First-principles data

Within r2SCAN with semicore states, an O atom (bonded to 1 In and 2 Ga at 1.96 to 2.11 Å) in amorphous indium gallium zinc oxide with an atomic ratio of In:Ga:Zn = 3:1:1 (no defects, quench #8) (remark: such values missed their lab check; a learned potential made the glass) is found to have an electric quadrupole coupling constant C_Q of the O-17 nucleus of 4.48 MHz.
Within r2SCAN, an O atom (bonded to 3 In and 1 Zn; 3.27 Å from the defect) at an O vacancy (charge +2; the missing O was bonded to 4 In; nearest metals In at 2.3 Å, In at 2.7 Å, In at 2.7 Å, In at 2.8 Å and In at 3.4 Å) in amorphous In-Zn-O with In:Zn = 5:1 (remark: such values missed their lab check; a learned potential made the glass) is found to have an electric quadrupole coupling constant C_Q of the O-17 nucleus of -2.76 MHz and an EFG asymmetry parameter η of 0.84.
An O atom (bonded to 1 In and 3 Zn at 2.00 to 2.20 Å) in amorphous In-Zn-O with In:Zn = 1:2 (no defects, quench #3) was studied in LAK on r2SCAN geometries (remark: such values missed their lab check; a learned potential made the glass), where its electric quadrupole coupling constant C_Q of the O-17 nucleus equals -2.74 MHz.
An O atom (bonded to 3 In and 1 Zn; 3.53 Å from the defect) at interstitial H (charge -1; as a hydroxyl; nearest metals Zn at 2.3 Å, Zn at 2.4 Å, Ga at 2.5 Å, Ga at 2.6 Å and Zn at 2.7 Å) in amorphous indium gallium zinc oxide with an atomic ratio of In:Ga:Zn = 2:3:1 was studied in LAK on r2SCAN geometries (remark: such values missed their lab check; a learned potential made the glass; metals trap two of the electrons, and in HSE06 such forms are almost never as stable as charge +1), where its electric quadrupole coupling constant C_Q of the O-17 nucleus equals -2.01 MHz.
Within LAK on r2SCAN geometries, an O atom (bonded to 3 In at 2.07 to 2.15 Å) in amorphous In-Ga-O with In:Ga = 3:1 (no defects, quench #6) (remark: such values missed their lab check; a learned potential made the glass) is found to have an electric quadrupole coupling constant C_Q of the O-17 nucleus of 4.12 MHz.
An O atom (neighbours Ga at 1.91 Å (which has 4 O), Zn at 2.01 Å (3 O), Zn at 2.01 Å (4 O), Zn at 2.01 Å (4 O); 2.94 Å from the defect) at an O vacancy holding one H (charge +1; as H on metal; the missing O was bonded to 1 Ga and 3 Zn; nearest metals Zn at 1.7 Å, Zn at 2.3 Å, Zn at 2.5 Å, Zn at 2.6 Å and Ga at 3.3 Å) in amorphous Ga-Zn-O with Ga:Zn = 1:2 was studied in r2SCAN (remark: such values missed their lab check; a learned potential made the glass; includes a lasting rearrangement of the glass), where its electric quadrupole coupling constant C_Q of the O-17 nucleus equals 2.13 MHz and its EFG asymmetry parameter η equals 0.75.
Within HSE06 on r2SCAN geometries, an O atom (bonded to 2 In and 1 Ga; to 3 In without the defect; 2.90 Å from the defect) at interstitial H (charge -1; as a hydroxyl; nearest metals Ga at 2.4 Å, In at 2.5 Å, In at 2.6 Å, In at 2.6 Å and In at 2.9 Å) in amorphous In-Ga-O with In:Ga = 2:1 (remark: such values missed their lab check; a learned potential made the glass; it may ionize in a larger cell; metals trap two of the electrons, and in HSE06 such forms are almost never as stable as charge +1) is found to have an electric quadrupole coupling constant C_Q of the O-17 nucleus of 5.62 MHz.
Within LAK on r2SCAN geometries, an O atom (bonded to 1 In and 2 Ga at 1.84 to 2.40 Å) in amorphous In-Ga-O with In:Ga = 1:5 (no defects, quench #4) (remark: such values missed their lab check; a learned potential made the glass) is found to have an electric quadrupole coupling constant C_Q of the O-17 nucleus of 4.79 MHz.
An O atom (bonded to 2 In and 2 Zn; 3.28 Å from the defect) at an O vacancy holding one H (charge +1; as H on metal; the missing O was bonded to 1 In and 2 Zn; nearest metals Zn at 1.9 Å, In at 1.9 Å, Zn at 2.4 Å, In at 3.4 Å and In at 3.5 Å) in amorphous In-Zn-O with In:Zn = 2:1 was studied in LAK on r2SCAN geometries (remark: such values missed their lab check; a learned potential made the glass), where its electric quadrupole coupling constant C_Q of the O-17 nucleus equals 5.13 MHz.
Within LAK on r2SCAN geometries, an O atom (bonded to 2 In and 2 Ga at 1.92 to 2.17 Å) in amorphous In-Ga-O with In:Ga = 1:1 (no defects, quench #6) (remark: such values missed their lab check; a learned potential made the glass; the sign means little, as η is near 1) is found to have an electric quadrupole coupling constant C_Q of the O-17 nucleus of -1.78 MHz.
An O atom (bonded to 4 In; 2.89 Å from the defect) at interstitial H (charge -1; as H on metal; nearest metals In at 1.9 Å, In at 2.8 Å, In at 2.8 Å, In at 3.1 Å and In at 3.5 Å) in amorphous In2O3 was studied in HSE06 on r2SCAN geometries (remark: such values missed their lab check; a learned potential made the glass; usually not the lowest form at this charge), where its electric quadrupole coupling constant C_Q of the O-17 nucleus equals -1.40 MHz.
Within HSE06 on r2SCAN geometries, an O atom (bonded to 2 Ga and 2 Zn; to 1 Ga and 2 Zn without the defect; 3.14 Å from the defect) at an O vacancy (charge +2; the missing O was bonded to 2 Ga and 1 Zn; nearest metals Zn at 1.8 Å, Ga at 2.0 Å, Ga at 2.4 Å, Ga at 3.0 Å and Zn at 3.2 Å) in amorphous Ga-Zn-O with Ga:Zn = 1:1 (remark: such values missed their lab check; a learned potential made the glass) is found to have an electric quadrupole coupling constant C_Q of the O-17 nucleus of 2.51 MHz.
An O atom (bonded to 3 In; 2.13 Å from the defect) at interstitial H (charge +1; as a hydroxyl; nearest metals In at 2.5 Å, In at 2.5 Å, In at 2.6 Å, In at 3.1 Å and Ga at 3.3 Å) in amorphous In-Ga-Zn oxide (In:Ga:Zn = 3:2:1) was studied in LAK on r2SCAN geometries (remark: such values missed their lab check; a learned potential made the glass), where its electric quadrupole coupling constant C_Q of the O-17 nucleus equals -4.74 MHz.
Within HSE06 on r2SCAN geometries, an O atom (bonded to 2 In and 2 Zn; 3.73 Å from the defect) at an O vacancy holding one H (charge -1; as H on metal; the missing O was bonded to 3 In and 1 Zn; nearest metals Zn at 1.8 Å, In at 1.9 Å, Zn at 2.0 Å, In at 2.8 Å and In at 3.7 Å) in amorphous In-Zn-O with In:Zn = 1:3 (remark: such values missed their lab check; a learned potential made the glass; it may ionize in a larger cell; metals trap two of the electrons, and in HSE06 such forms are almost never as stable as charge +1; includes a lasting rearrangement of the glass) is found to have an electric quadrupole coupling constant C_Q of the O-17 nucleus of -2.06 MHz.
An O atom (bonded to 1 In and 2 Ga; to 1 In, 2 Ga and 1 Zn without the defect; 3.42 Å from the defect) at interstitial H (charge -1; as a hydroxyl; nearest metals Ga at 2.5 Å, Ga at 2.5 Å, Ga at 2.7 Å, Ga at 2.9 Å and Zn at 2.9 Å) in amorphous indium gallium zinc oxide with an atomic ratio of In:Ga:Zn = 1:4:1 was studied in HSE06 on r2SCAN geometries (remark: such values missed their lab check; a learned potential made the glass; metals trap two of the electrons, and in HSE06 such forms are almost never as stable as charge +1; includes a lasting rearrangement of the glass), where its electric quadrupole coupling constant C_Q of the O-17 nucleus equals 4.51 MHz.
An O atom (bonded to 2 In and 2 Zn at 1.95 to 2.34 Å) in amorphous In-Zn-O with In:Zn = 1:1 (no defects, quench #5) was studied in r2SCAN with semicore states (remark: such values missed their lab check; a learned potential made the glass), where its electric quadrupole coupling constant C_Q of the O-17 nucleus equals -3.46 MHz.
Within HSE06 on r2SCAN geometries, an O atom (bonded to 3 Ga; 2.98 Å from the defect) at interstitial H (charge -1; as H on metal; nearest metals Ga at 1.6 Å, Ga at 3.3 Å, Ga at 3.4 Å, Ga at 3.5 Å and Ga at 3.5 Å) in amorphous Ga-Zn oxide (Ga:Zn = 2:1) (remark: such values missed their lab check; a learned potential made the glass; usually not the lowest form at this charge) is found to have an electric quadrupole coupling constant C_Q of the O-17 nucleus of 5.19 MHz.
Within LAK on r2SCAN geometries, an O atom (bonded to 3 Ga; 2.84 Å from the defect) at an O vacancy (charge +2; the missing O was bonded to 4 Ga; nearest metals Ga at 2.0 Å, Ga at 2.1 Å, Ga at 2.5 Å, Ga at 2.7 Å and Ga at 3.1 Å) in amorphous Ga2O3 (remark: such values missed their lab check; a learned potential made the glass) is found to have an electric quadrupole coupling constant C_Q of the O-17 nucleus of 4.04 MHz.
An O atom (bonded to 3 In and 1 Zn; 3.60 Å from the defect) at two interstitial H from a split H2 (charge 0; as one H on metal and a hydroxyl; the metals nearest to either H are Zn at 1.6 Å, In at 2.7 Å, In at 2.8 Å, Zn at 2.8 Å and In at 3.1 Å) in amorphous indium gallium zinc oxide with an atomic ratio of In:Ga:Zn = 2:1:2 was studied in LAK on r2SCAN geometries (remark: such values missed their lab check; a learned potential made the glass), where its electric quadrupole coupling constant C_Q of the O-17 nucleus equals 2.94 MHz.
An O atom (bonded to 2 Ga and 1 Zn; 3.57 Å from the defect) at an O vacancy holding two H (charge +2; as one H on metal and a hydroxyl; the missing O was bonded to 3 Ga; nearest metals Ga at 1.9 Å, Ga at 2.0 Å, Ga at 2.1 Å, Zn at 3.0 Å and Ga at 3.1 Å) in amorphous Ga-Zn-O with Ga:Zn = 5:1 was studied in r2SCAN (remark: such values missed their lab check; a learned potential made the glass), where its electric quadrupole coupling constant C_Q of the O-17 nucleus equals 5.76 MHz and its EFG asymmetry parameter η equals 0.28.
An O atom (bonded to 2 In and 2 Zn at 1.95 to 2.16 Å) in amorphous indium gallium zinc oxide with an atomic ratio of In:Ga:Zn = 5:1:6 (no defects, quench #5) was studied in r2SCAN with semicore states (remark: such values missed their lab check; a learned potential made the glass), where its electric quadrupole coupling constant C_Q of the O-17 nucleus equals 0.76 MHz.
Within HSE06 on r2SCAN geometries, an O atom (bonded to 2 In and 1 Ga; 2.17 Å from the defect) at interstitial H (charge +1; as a hydroxyl; nearest metals Ga at 2.4 Å, Ga at 2.5 Å, In at 3.0 Å, Ga at 3.2 Å and Ga at 3.3 Å) in amorphous In-Ga oxide (In:Ga = 1:2) (remark: such values missed their lab check; a learned potential made the glass; includes a lasting rearrangement of the glass) is found to have an electric quadrupole coupling constant C_Q of the O-17 nucleus of 4.19 MHz.
An O atom (bonded to 1 Ga and 2 Zn; 3.55 Å from the defect) at an O vacancy (charge +2; the missing O was bonded to 1 Ga and 3 Zn; nearest metals Ga at 2.0 Å, Zn at 2.1 Å, Zn at 2.7 Å, Zn at 2.8 Å and Ga at 3.4 Å) in amorphous indium gallium zinc oxide with an atomic ratio of In:Ga:Zn = 1:3:6 was studied in r2SCAN (remark: such values missed their lab check; a learned potential made the glass), where its electric quadrupole coupling constant C_Q of the O-17 nucleus equals 4.52 MHz and its EFG asymmetry parameter η equals 0.59.
Within r2SCAN, an O atom (bonded to 1 In, 1 Ga and 1 Zn; 2.71 Å from the defect) at an O vacancy holding one H (charge -1; as H on metal; the missing O was bonded to 2 In, 1 Ga and 1 Zn; nearest metals In at 1.7 Å, Ga at 2.0 Å, In at 2.4 Å, Zn at 2.7 Å and Zn at 3.4 Å) in amorphous InGaZnO4 of low density (4.75 g/cm³) (remark: such values missed their lab check; a learned potential made the glass; it may ionize in a larger cell; metals trap two of the electrons, and in HSE06 such forms are almost never as stable as charge +1) is found to have an electric quadrupole coupling constant C_Q of the O-17 nucleus of 5.50 MHz and an EFG asymmetry parameter η of 0.10.